Simulation summary

r2SCAN+rVV10 predicts that the reaction Ge-H* + SiH2Cl2 → Ge-Cl* + SiH3Cl on 2×1-reconstructed Ge(100) with both atoms of each dimer terminated by one H apiece (in-plane cell area 1.28 nm²) has a newly formed Ge-Cl bond length in the product of 2.19 Å.
r2SCAN+rVV10 gives the reaction Ge-H* + BCl3 → Ge-Cl* + BHCl2 on H/Si$_{0.5}$Ge$_{0.5}$(100)-(2×1) (two H per dimer, one on each atom) (in-plane cell area 1.22 nm²) (remark: one random arrangement of the alloy) a newly formed Ge-Cl bond length in the product of 2.19 Å.
r2SCAN+rVV10 predicts that the etch step (*Si)2GeCl2 + Cl(g) → (*Si)GeCl3 + *Si• (Cl• breaking the Ge-Si back bond, from the Ge side; once the site has reacted with 1 Cl2; Ge in place of the reacting Si atom) on Si(100) 2×1 with both atoms of every dimer bearing one Cl (1.18 nm² slab cell) (remark: includes the strain of a crowded layer) has a d(Ge–Cl) of the new bond in the product of 2.16 Å.